DFT results

| Compound | Space group | Theory | Remark | Result |
|---|---|---|---|---|
| tetragonal IrMnSrP2 | I-4m2 | MACE-MPA-0 (machine-learned potential) | - | c44 26.94 GPa; VRH Poisson's ratio 0.284; longitudinal wave velocity of the polycrystalline aggregate 4.007 km/s; S-wave velocity of the polycrystalline material 2.200 km/s; elastic-constant Debye temperature TD 277.9 K |
| tetragonal CuPd3Pt2 | P4/mmm | PET-MAD-S 1.6 (machine-learned potential) | - | c44 63.51 GPa; VRH Poisson's ratio 0.370; longitudinal wave velocity of the polycrystalline aggregate 4.171 km/s; S-wave velocity of the polycrystalline material 1.896 km/s; elastic-constant Debye temperature TD 260.9 K |
| tetragonal Ca4GeTe4S | I4 | PET-OMAD-S (machine-learned potential) | - | c44 15.14 GPa; frequency of the highest optical mode at Γ in the computed cell 239.3 cm-1; alloy formation enthalpy from the I4 parent compounds Ca4GeS5 and Ca4GeTe5 22.64 meV atom⁻¹; VRH Poisson's ratio 0.248; longitudinal wave velocity of the polycrystalline aggregate 4.070 km/s; S-wave velocity of the polycrystalline material 2.357 km/s |
| RhPt4Al5 | P4/m | MACE-MPA-0 (machine-learned potential) | doubtful: it relaxed to a cell whose proportions differ from the given one's by over 8% | c44 69.24 GPa; VRH Poisson's ratio 0.364; longitudinal wave velocity of the polycrystalline aggregate 4.970 km/s; S-wave velocity of the polycrystalline material 2.299 km/s; elastic-constant Debye temperature TD 317.2 K |
| rhombohedral CrInO2 | R-3m | SevenNet-l3i5 (machine-learned potential) | - | c44 23.01 GPa; VRH Poisson's ratio 0.304; longitudinal wave velocity of the polycrystalline aggregate 5.366 km/s; S-wave velocity of the polycrystalline material 2.845 km/s; elastic-constant Debye temperature TD 396.2 K |
| tetragonal Hf4ScN4 | I4/m | PET-OMat-S (machine-learned potential) | - | c44 116.4 GPa; VRH Poisson's ratio 0.239; longitudinal wave velocity of the polycrystalline aggregate 5.619 km/s; S-wave velocity of the polycrystalline material 3.291 km/s; elastic-constant Debye temperature TD 462.0 K |
| trigonal CuAg8 | P-31m | SevenNet-l3i5 (machine-learned potential) | - | c44 20.68 GPa; VRH Poisson's ratio 0.393; longitudinal wave velocity of the polycrystalline aggregate 3.623 km/s; S-wave velocity of the polycrystalline material 1.522 km/s; elastic-constant Debye temperature TD 197.7 K |
| hexagonal InHf3 | P63/mmc | SevenNet-0 (machine-learned potential) | - | c44 8.20 GPa; VRH Poisson's ratio 0.442; longitudinal wave velocity of the polycrystalline aggregate 3.237 km/s; S-wave velocity of the polycrystalline material 1.045 km/s; elastic-constant Debye temperature TD 126.4 K |